{"compound": "MnAu3Zn4", "space_group": "C2/m", "method": "r2SCAN meta-GGA", "total DOS at the Fermi energy calculated with SOC [per eV per atom]": 0.27}